Q: What does r2SCAN+rVV10 give for Ta2CrMn2V [C2/m] (remark: doubtful)?
A: The D(E) averaged from about 0.2 eV below to about 0.2 eV above EF is 0.803 states/eV per atom, the spin polarization ratio near the Fermi energy is 37.18 % and the highest spin moment of any atom is 2.100 μB.

In experiments on CdSiAs2 (I-42d), the band gap is 1.6 eV (chalcopyrite, 298 K).
Q: What does r²SCAN give for chalcopyrite cadmium silicon diarsenide (remark: doubtful: two programs disagree under PBEsol)?
A: The theoretical bandgap is 1.08 eV.